At the r2SCAN+rVV10 level, amorphous Ge–Te–Se (18 at.% Ge, 32 at.% Te and 50 at.% Se) (remark: a learned potential made the glass; its conductivities tend to be high) shows a k_min(300 K) in the Cahill-Pohl model of 0.24 W/mK, a high-temperature amorphous limit of thermal conductivity (Cahill–Pohl) of 0.24 W/mK, a P-wave velocity VP of 2.14 km/s and a S-wave velocity of 1.16 km/s.
According to r2SCAN+rVV10, amorphous SiLaZrOx (Si:La:Zr = 69:25:6) (remark: a learned potential made the glass) has a k_min(300 K) in the Cahill-Pohl model of 0.88 W/mK, a high-temperature amorphous limit of thermal conductivity (Cahill–Pohl) of 0.97 W/mK, a P-wave velocity VP of 4.87 km/s and a S-wave velocity of 2.72 km/s.
According to r2SCAN+rVV10, amorphous Ge–Sb–Te–Se (45 at.% Ge, 17 at.% Sb, 10 at.% Te and 28 at.% Se) (remark: a learned potential made the glass; its conductivities tend to be high) has a k_min(300 K) in the Cahill-Pohl model of 0.36 W/mK, a high-temperature amorphous limit of thermal conductivity (Cahill–Pohl) of 0.37 W/mK, a P-wave velocity VP of 2.88 km/s and a S-wave velocity of 1.62 km/s.
At the r2SCAN+rVV10 level, amorphous TiHfLaOx (Ti:Hf:La = 50:25:25) (remark: a learned potential made the glass) shows a k_min(300 K) in the Cahill-Pohl model of 0.94 W/mK, a high-temperature amorphous limit of thermal conductivity (Cahill–Pohl) of 1.1 W/mK, a P-wave velocity VP of 5.12 km/s and a S-wave velocity of 2.66 km/s.
At the r2SCAN+rVV10 level, amorphous TaBaOx (Ta:Ba = 60:40) (remark: a learned potential made the glass) shows a k_min(300 K) in the Cahill-Pohl model of 0.58 W/mK, a high-temperature amorphous limit of thermal conductivity (Cahill–Pohl) of 0.61 W/mK, a P-wave velocity VP of 3.54 km/s and a S-wave velocity of 1.81 km/s.
According to r2SCAN+rVV10, amorphous GeSiZnTiOx (Ge:Si:Zn:Ti = 73:11:10:6) (remark: a learned potential made the glass) has a k_min(300 K) in the Cahill-Pohl model of 0.76 W/mK, a high-temperature amorphous limit of thermal conductivity (Cahill–Pohl) of 0.81 W/mK, a P-wave velocity VP of 4.08 km/s and a S-wave velocity of 2.35 km/s.
At the r2SCAN+rVV10 level, amorphous indium gallium zinc oxide (In0.4Ga0.33Zn0.27O1.365) (remark: a learned potential made the glass) shows a k_min(300 K) in the Cahill-Pohl model of 0.93 W/mK, a high-temperature amorphous limit of thermal conductivity (Cahill–Pohl) of 1.0 W/mK, a P-wave velocity VP of 5.05 km/s and a S-wave velocity of 2.57 km/s.
According to r2SCAN+rVV10, amorphous Si-Y-O-N (cation ratio Si:Y = 61:39, N/(N+O) = 0.31) (remark: a learned potential made the glass) has a k_min(300 K) in the Cahill-Pohl model of 1.1 W/mK, a high-temperature amorphous limit of thermal conductivity (Cahill–Pohl) of 1.3 W/mK, a P-wave velocity VP of 6.22 km/s and a S-wave velocity of 3.43 km/s.
According to r2SCAN+rVV10, amorphous InSiSnZnOx (In:Si:Sn:Zn = 67:15:10:8) (remark: a learned potential made the glass) has a k_min(300 K) in the Cahill-Pohl model of 0.93 W/mK, a high-temperature amorphous limit of thermal conductivity (Cahill–Pohl) of 1.0 W/mK, a P-wave velocity VP of 5.14 km/s and a S-wave velocity of 2.58 km/s.
According to r2SCAN+rVV10, amorphous SiLaAlOx (Si:La:Al = 40:37:23) (remark: a learned potential made the glass) has a k_min(300 K) in the Cahill-Pohl model of 0.93 W/mK, a high-temperature amorphous limit of thermal conductivity (Cahill–Pohl) of 1.0 W/mK, a P-wave velocity VP of 5.26 km/s and a S-wave velocity of 2.76 km/s.
According to r2SCAN+rVV10, amorphous ZnInMgOx (Zn:In:Mg = 79:13:8) (remark: a learned potential made the glass) has a k_min(300 K) in the Cahill-Pohl model of 0.96 W/mK, a high-temperature amorphous limit of thermal conductivity (Cahill–Pohl) of 1.1 W/mK, a P-wave velocity VP of 5.31 km/s and a S-wave velocity of 2.55 km/s.
According to r2SCAN+rVV10, amorphous Pb45Nb27Hf20Bi8 oxide (remark: a learned potential made the glass) has a k_min(300 K) in the Cahill-Pohl model of 0.54 W/mK, a high-temperature amorphous limit of thermal conductivity (Cahill–Pohl) of 0.56 W/mK, a P-wave velocity VP of 3.18 km/s and a S-wave velocity of 1.64 km/s.
According to r2SCAN+rVV10, amorphous Ti62Nb23Sc10Zr5 oxide (remark: a learned potential made the glass) has a k_min(300 K) in the Cahill-Pohl model of 1.1 W/mK, a high-temperature amorphous limit of thermal conductivity (Cahill–Pohl) of 1.3 W/mK, a P-wave velocity VP of 5.96 km/s and a S-wave velocity of 3.18 km/s.
According to r2SCAN+rVV10, amorphous Ge24In20Te56 (remark: a learned potential made the glass; its conductivities tend to be high) has a k_min(300 K) in the Cahill-Pohl model of 0.29 W/mK, a high-temperature amorphous limit of thermal conductivity (Cahill–Pohl) of 0.29 W/mK, a P-wave velocity VP of 2.54 km/s and a S-wave velocity of 1.39 km/s.
According to r2SCAN+rVV10, amorphous LaSiZrScOx (La:Si:Zr:Sc = 49:23:16:12) (remark: a learned potential made the glass) has a k_min(300 K) in the Cahill-Pohl model of 0.88 W/mK, a high-temperature amorphous limit of thermal conductivity (Cahill–Pohl) of 0.98 W/mK, a P-wave velocity VP of 5.18 km/s and a S-wave velocity of 2.62 km/s.
At the r2SCAN+rVV10 level, amorphous H48Si30C17N5 at 2.214 g/cm³ (remark: a learned potential made the glass) shows a k_min(300 K) in the Cahill-Pohl model of 1.6 W/mK, a high-temperature amorphous limit of thermal conductivity (Cahill–Pohl) of 2.2 W/mK, a P-wave velocity VP of 8.13 km/s and a S-wave velocity of 4.50 km/s.
At the r2SCAN+rVV10 level, amorphous SiAlMgOx (Si:Al:Mg = 55:34:11) (remark: a learned potential made the glass) shows a k_min(300 K) in the Cahill-Pohl model of 1.1 W/mK, a high-temperature amorphous limit of thermal conductivity (Cahill–Pohl) of 1.4 W/mK, a P-wave velocity VP of 6.44 km/s and a S-wave velocity of 3.63 km/s.
According to r2SCAN+rVV10, amorphous Ge37Se49Te14 (remark: a learned potential made the glass; its conductivities tend to be high) has a k_min(300 K) in the Cahill-Pohl model of 0.28 W/mK, a high-temperature amorphous limit of thermal conductivity (Cahill–Pohl) of 0.29 W/mK, a P-wave velocity VP of 2.39 km/s and a S-wave velocity of 1.32 km/s.
According to r2SCAN+rVV10, amorphous SnZnGeOx (Sn:Zn:Ge = 48:37:15) (remark: a learned potential made the glass) has a k_min(300 K) in the Cahill-Pohl model of 0.97 W/mK, a high-temperature amorphous limit of thermal conductivity (Cahill–Pohl) of 1.1 W/mK, a P-wave velocity VP of 5.12 km/s and a S-wave velocity of 2.63 km/s.
At the r2SCAN+rVV10 level, amorphous Si-Mg-La-O-N (cation ratio Si:Mg:La = 53:39:8, N/(N+O) = 0.15) (remark: a learned potential made the glass) shows a k_min(300 K) in the Cahill-Pohl model of 1.2 W/mK, a high-temperature amorphous limit of thermal conductivity (Cahill–Pohl) of 1.4 W/mK, a P-wave velocity VP of 6.55 km/s and a S-wave velocity of 3.49 km/s.
According to r2SCAN+rVV10, amorphous C54Si46 at 2.310 g/cm³ (remark: a learned potential made the glass) has a k_min(300 K) in the Cahill-Pohl model of 1.4 W/mK, a high-temperature amorphous limit of thermal conductivity (Cahill–Pohl) of 2.1 W/mK, a P-wave velocity VP of 9.36 km/s and a S-wave velocity of 6.03 km/s.
At the r2SCAN+rVV10 level, amorphous In–Te–Se (18 at.% In, 70 at.% Te and 12 at.% Se) (remark: a learned potential made the glass; its conductivities tend to be high) shows a k_min(300 K) in the Cahill-Pohl model of 0.24 W/mK, a high-temperature amorphous limit of thermal conductivity (Cahill–Pohl) of 0.24 W/mK, a P-wave velocity VP of 2.26 km/s and a S-wave velocity of 1.19 km/s.
According to r2SCAN+rVV10, amorphous Ge30S50Se20 (remark: a learned potential made the glass; its conductivities tend to be high) has a k_min(300 K) in the Cahill-Pohl model of 0.31 W/mK, a high-temperature amorphous limit of thermal conductivity (Cahill–Pohl) of 0.31 W/mK, a P-wave velocity VP of 2.50 km/s and a S-wave velocity of 1.37 km/s.
According to r2SCAN+rVV10, amorphous TaAlNbOx (Ta:Al:Nb = 80:12:8) (remark: a learned potential made the glass) has a k_min(300 K) in the Cahill-Pohl model of 0.78 W/mK, a high-temperature amorphous limit of thermal conductivity (Cahill–Pohl) of 0.84 W/mK, a P-wave velocity VP of 4.11 km/s and a S-wave velocity of 2.28 km/s.
At the r2SCAN+rVV10 level, amorphous Ge24Si10Se41Te25 (remark: a learned potential made the glass; its conductivities tend to be high) shows a k_min(300 K) in the Cahill-Pohl model of 0.26 W/mK, a high-temperature amorphous limit of thermal conductivity (Cahill–Pohl) of 0.27 W/mK, a P-wave velocity VP of 2.29 km/s and a S-wave velocity of 1.27 km/s.
According to r2SCAN+rVV10, amorphous SnInSiOx (Sn:In:Si = 38:35:27) (remark: a learned potential made the glass) has a k_min(300 K) in the Cahill-Pohl model of 0.94 W/mK, a high-temperature amorphous limit of thermal conductivity (Cahill–Pohl) of 1.1 W/mK, a P-wave velocity VP of 5.08 km/s and a S-wave velocity of 2.67 km/s.
According to r2SCAN+rVV10, amorphous La56Sr19Zr17Ti8 oxide (remark: a learned potential made the glass) has a k_min(300 K) in the Cahill-Pohl model of 0.74 W/mK, a high-temperature amorphous limit of thermal conductivity (Cahill–Pohl) of 0.80 W/mK, a P-wave velocity VP of 4.57 km/s and a S-wave velocity of 2.31 km/s.
At the r2SCAN+rVV10 level, amorphous Ge29Si24Te31Se16 (remark: a learned potential made the glass; its conductivities tend to be high) shows a k_min(300 K) in the Cahill-Pohl model of 0.38 W/mK, a high-temperature amorphous limit of thermal conductivity (Cahill–Pohl) of 0.39 W/mK, a P-wave velocity VP of 3.04 km/s and a S-wave velocity of 1.74 km/s.
At the r2SCAN+rVV10 level, amorphous ZrTaHfOx (Zr:Ta:Hf = 43:34:23) (remark: a learned potential made the glass) shows a k_min(300 K) in the Cahill-Pohl model of 0.91 W/mK, a high-temperature amorphous limit of thermal conductivity (Cahill–Pohl) of 1.0 W/mK, a P-wave velocity VP of 4.86 km/s and a S-wave velocity of 2.54 km/s.
At the r2SCAN+rVV10 level, amorphous SiMgAlOx (Si:Mg:Al = 52:37:11) (remark: a learned potential made the glass) shows a k_min(300 K) in the Cahill-Pohl model of 1.2 W/mK, a high-temperature amorphous limit of thermal conductivity (Cahill–Pohl) of 1.4 W/mK, a P-wave velocity VP of 6.49 km/s and a S-wave velocity of 3.71 km/s.
At the r2SCAN+rVV10 level, amorphous AlSiZrOx (Al:Si:Zr = 51:25:24) (remark: a learned potential made the glass) shows a k_min(300 K) in the Cahill-Pohl model of 1.2 W/mK, a high-temperature amorphous limit of thermal conductivity (Cahill–Pohl) of 1.4 W/mK, a P-wave velocity VP of 6.51 km/s and a S-wave velocity of 3.61 km/s.
At the r2SCAN+rVV10 level, amorphous ZnSiGaOx (Zn:Si:Ga = 55:30:15) (remark: a learned potential made the glass) shows a k_min(300 K) in the Cahill-Pohl model of 0.97 W/mK, a high-temperature amorphous limit of thermal conductivity (Cahill–Pohl) of 1.1 W/mK, a P-wave velocity VP of 5.18 km/s and a S-wave velocity of 2.71 km/s.